orthorhombic Pb5Rh4 [Fmmm], relaxed using the r2SCAN functional, a the shortest axis and c the longest | LAK | ballistic conductance per area (across the (001) plane) 0.347 ×10¹⁵ S/m² | ballistic conductance per area (across the (100) plane) 0.237 ×10¹⁵ S/m² | ballistic conductance per area (across the (010) plane) 0.220 ×10¹⁵ S/m² | ballistic conductance per area (across the (110) plane) 0.241 ×10¹⁵ S/m² | ballistic conductance per area (across the (101) plane) 0.244 ×10¹⁵ S/m² | ballistic conductance per area (across the (011) plane) 0.251 ×10¹⁵ S/m²
Ca-doped, O-deficient tetragonal HfO2 (P42/nmc) with Ca on 3.12% of cation sites and compensating vacancies on 1.56% of O sites, epitaxial constraint: polar phase (111), biaxial strain -1%, orientation of lowest energy for this phase, 1 SQS, Hf31CaO63 | r2SCAN+rVV10 (remark: this method missed its lab check; the tetragonal cell is distorted, and is tetragonal only on average) | mean static permittivity (at fixed strain) 31.7 | static permittivity normal to the film (at fixed strain, with its fourfold axis at about 55° to the film's normal) 37.2 | lowest principal static permittivity (at fixed strain) 21.5 | middle principal static permittivity (at fixed strain) 31.8 | highest principal static permittivity (at fixed strain) 41.7
monoclinic zirconia, vacant Zr site, spin magnetic moments of 0 and 1 μB in charge states 0 and -1, respectively | r2SCAN (remark: a lower electronic state was found; one vibration describes it poorly; from an extrapolated curve; such values missed their lab check) | Huang Rhys factor (charge -1, from the geometry of charge 0) 120
amorphous ternary oxide containing gallium and zinc in a mole ratio of 5 to 1, O atom (bonded to 3 Ga; 2.95 Å from the defect) at interstitial H (charge -1; as a hydroxyl; nearest metals Ga at 2.5 Å, Ga at 2.6 Å, Ga at 2.6 Å, Ga at 2.7 Å and Ga at 2.8 Å) | HSE06 on r2SCAN geometries (remark: such values missed their lab check; a learned potential made the glass; metals trap two of the electrons, and in HSE06 such forms are almost never as stable as charge +1) | quadrupole coupling C_Q of ¹⁷O 5.65 MHz
SiO2 (amorphous, Si:OH = 6:1, model formula Si36O75H6), one He atom, at the bottleneck of one cell, in a ring of 11 Si and 11 O atoms, centered 1.54 Å from the nearest atom of the unperturbed glass, shortest contact He–H 1.78 Å | transition-state theory on r2SCAN+rVV10 (remark: not checked against measurements; the glass is a bond-switching model; uncertain by an order of magnitude or more; a real film may be far more permeable) | log10 of the permeability in mol/(m s Pa) (that cell's, dilute gas, 25 °C) -17.4 | log10 of the permeability in mol/(m s Pa) (that cell's, dilute gas, 200 °C) -15.8 | log10 of the permeability in mol/(m s Pa) (that cell's, dilute gas, 400 °C) -15.0
RuCp2 adsorbed on α-cristobalite SiO2(101) with 4.9 Si-CH3 per nm², intact molecule, surface coverage 0.61 nm^-2 | RPBE-D3//r2SCAN+rVV10 (remark: not checked against measurements) | adsorption energy (negative if bound) -0.55 eV
C14 Laves phase Na2Ba [P63/mmc], r2SCAN structure | PBEsol (remark: a lower, magnetic state may exist) | product ρλ of resistivity and mean free path (constant mean free path, along a) 37.5 ×10⁻¹⁶ Ω m² | product ρλ of resistivity and mean free path (constant mean free path, along c) 46.6 ×10⁻¹⁶ Ω m² | product ρλ of resistivity and mean free path (constant mean free path, from the conductivity's mean over directions) 40.1 ×10⁻¹⁶ Ω m²
InGaZnO4 in a low-density amorphous state at 5.53 g/cm³, Zn atom (bonded to 5 O; 3.65 Å from the defect) at an O vacancy holding one H (charge +1; as H on metal; the missing O was bonded to 3 In and 1 Zn; nearest metals In at 1.8 Å, In at 2.5 Å, In at 2.8 Å, In at 2.9 Å and Zn at 3.0 Å) | HSE06 on r2SCAN geometries (remark: such values missed their lab check; a learned potential made the glass) | quadrupole coupling C_Q of ⁶⁷Zn -5.0 MHz
cubic scandium trialuminide (Al3Sc) [Pm-3m], suspended (111)-oriented film, 1.18 nm in thickness,, 5-atomic-layer slab, ordered F adsorption on the top side at a coverage of 3.5 × 10¹⁴ atoms/cm² | PBEsol on rescaled r2SCAN geometries (remark: this method missed its lab check on elements' work functions) | work function (mean of the top and bottom faces) 4.32 eV
bare Si(001) slab with the (2×1) reconstruction, band of the antisymmetric Ge-H stretch of GeH3 bonded to Si (2 modes per cell) at the reacting site after the step GeH4(g) → GeH3* + H* (at the two atoms of one dimer (bare Si and bare Si)), cell area 2.4 nm² | PBEsol (remark: the product may have lower forms) | harmonic wavenumber (intensity-weighted mean) 2087 cm-1
pristine (100) surface of TiN, reaction [C6H6N]* + Mo(C6H6)2 → [C6H6N]Mo(C6H6)* + C6H6 at a full inhibitor layer of aniline (bound by aniline → C6H6N* + ½ H2; 4.5 per nm²), less one molecule per cell,, 1.78 nm² supercell | r2SCAN+rVV10 (remark: not checked against measurements; an unconfirmed saddle; other bonds change too) | activation barrier (from the adsorbed state) 2.06 eV
reaction TaCl5(g) + 4/3 (CH3)2NNH2(g) → TaN(s) + CH3NCH2(g) + 2/3 HCN(g) + 5 HCl(g) | rev-vdW-DF2 (remark: this method missed its lab check, putting depositions too far uphill) | electronic reaction energy 2.89 eV | reaction free energy with each gas at 1 bar (200 °C) -0.56 eV | reaction free energy with each gas at 1 bar (300 °C) -1.15 eV | reaction free energy with each gas at 1 bar (400 °C) -1.74 eV
β-Si3N4(0001) with 6.0 OH/nm² and 6.0 NH/nm², band of the antisymmetric Si-N stretch of NH bonded to two Si (one mode per cell), cell area 1.5 nm² | rev-vdW-DF2 (remark: such values missed their lab check in r2SCAN+rVV10; less sure, as it couples to atoms that were held) | harmonic wavenumber 878 cm-1
atomistic model 2 of SiO2 on the (001) surface of silicon, Si atom (bonded to 3 O at 1.62 to 1.64 Å and 1 Si at 2.43 Å; 1.3 Å from the defect's centre; 2.9 Å into the amorphous SiO2 from the interface) at an O vacancy (charge 0; 3.9 Å into the amorphous SiO2 from the interface) in a stack | HSE06 ΔSCF (remark: atoms' shifts narrowly missed their lab check; one small model of the interface; the frozen core made Si's shifts 12% too large in test molecules) | core-level Si 2p binding-energy shift (relative to the same atom without the defect) -0.49 eV
OH⁻ attack on Zn(OH)(H2O)2–OSn(OH)3 with Zn–O bond rupture in water (molecular model of indium, gallium, zinc or tin oxides such as IGZO or ITO), hydrolytic pathway, 1 M etchant, 3 added explicit waters | ωB97M-V/SMD//B3LYP-D4 (remark: this method missed its lab check; includes the metal's uptake of water; the metal may hold too few waters; forms with a further bridge, which can be much lower, were left out) | electronic energy of the reactant complex relative to the separated reactants -209.3 kJ/mol | electronic energy of the transition state relative to the separated reactants (Zn-O breaks) -156.7 kJ/mol | electronic energy of the product complex relative to the separated reactants -167.0 kJ/mol
tmeda adsorbed on Al/Co-terminated CoAl(110), tmeda: tetramethylethylenediamine | optB88-vdW//rev-vdW-DF2 (remark: the same calculation in rev-vdW-DF2 missed its lab check on binding energies) | harmonic free energy of adsorption at 10 Pa (200 °C) -0.01 eV | harmonic free energy of adsorption at 10 Pa (300 °C) 0.29 eV | harmonic free energy of adsorption at 10 Pa (400 °C) 0.58 eV